First-principles data

Within ωB97X-D3(BJ), gaseous Hf(NMe2)3(OiPr)⁻ (doublet, anion of: tris(dimethylamido)(isopropoxo)hafnium) (remark: the ion is at best metastable) is found to have a shortest distance from the central hafnium atom to a ligand nitrogen atom of 2.104 angstrom, a longest Hf(center)–N(ligand) distance of 2.119 angstrom, a Hf–O interatomic distance of 1.995 angstrom, a smallest N–Hf–N bond angle of 94 degrees, a largest ∠N–Hf–N of 116 degrees and a minimum N-Hf-O angle of 96 degrees.
The reaction [C4H10O3P]* + MoCl5 → Cl* + [C4H10O3P]MoCl4* at a full inhibitor layer of butylphosphonic acid (bound by BuPO3H2 → PC4H10O3* + ½ H2; 5.7 per nm²), less one molecule per cell, on bare (0001) face of ruthenium (slab cell with a surface area of 1.57 nm²) was studied in r2SCAN+rVV10 (remark: includes a rearrangement of the surface; the reference layer relaxed to a lower form), where its Mo–O distance between the reacting atoms in the transition state equals 2.51 angstrom, its Mo–Cl distance between the reacting atoms in the transition state equals 2.82 angstrom, its Cl–Ru distance between the reacting atoms in the transition state equals 3.36 angstrom and its O–Ru distance between the reacting atoms in the transition state equals 2.33 angstrom.
H trapped at a vacancy of Sc in Al3Sc (Pm-3m) (H next to 4 Al and 1 Sc, including the vacancy's formation, H taken from H2 gas, removed Sc referred to the pure element) was studied in DFT-r2SCAN (remark: not checked against measurements), where its heat of solution without zero-point correction equals 3.05 eV and its zero-point-corrected energy of solution ΔE_sol equals 3.04 eV.
Within r2SCAN+rVV10, polar orthorhombic (Pca21) HfO2 with Ti on 6.25% of the cation sites ((111) layer biaxially strained by -3%, one Hf30Ti2O64 quasirandom cell, no configurational averaging) (remark: not checked against measurements) is found to have a lattice parameter a of 5.151 angstrom, a b-axis length of 4.945 angstrom and a unit-cell edge c of 4.978 angstrom.